First-principles data

compound	system	method	remark	shortest bond length between an As atom of the adsorbate and an Co atom of the surface [Å]
AsH3 adsorbed on bare Co(0001)	coverage 1.19 per nm², intact	rev-vdW-DF2	at best metastable, as a reacted form is lower in r2SCAN+rVV10	2.32